DFT results

formula & space group & case & functional & remark & bulk modulus B [GPa] \\
\hline
NaCaClBr₂ & Cmcm & - & PET-MAD-S 1.6 (machine-learned potential) & - & 22 \\
Ta2NbRe4 & C2/m & - & DFT-r2SCAN & - & 300 \\
Fe₂NiAl₃ & P4/mmm & - & PET-OMat-S (machine-learned potential) & - & 166 \\
ordered CdS₀.₄Se₀.₂Te₀.₄ & R-3m & - & PET-MAD-S 1.6 (machine-learned potential) & - & 63 \\
RbInAs & C2/m & - & DFT-r2SCAN & - & 25 \\
Ti5Sn & Cmmm & - & DFT-HSE06 & - & 123 \\
ordered CdSe₀.₁₂₅Te₀.₈₇₅ & Pmm2 & - & DFT-r2SCAN & - & 41 \\
Ti5Mo & P-3m1 & on the lattice of V5Mo & DFT-PBEsol & - & 242 \\
Ag₂CuAl & P4/mmm & in the Ni₂CuAl lattice & DFT-r2SCAN & - & 456 \\
Mo₃Co₂Cu₃ & R32 & - & MACE-MPA-0 (machine-learned potential) & - & 222 \\
CrAl & Pm-3m & - & DFT-r2SCAN & not the ground state & 128 \\
ordered Ga₀.₅Al₀.₅As₀.₇₅Sb₀.₂₅ & R3m & in the Ga₂Al₂P₃Sb lattice & DFT-PBEsol & - & 93 \\
LiNbTe₂ & P6₃/mmc & - & WC & - & 55 \\
In₂BPAs₂ & Imm2 & - & SevenNet-l3i5 (machine-learned potential) & - & 38 \\
TaAgGa₂ & P4/mmm & in the TaCuGa₂ lattice & DFT-PBEsol & - & 228 \\
CaTiN₂ & I-42d & - & MACE-MPA-0 (machine-learned potential) & doubtful: the cell is unstable against strain in DFT & 95 \\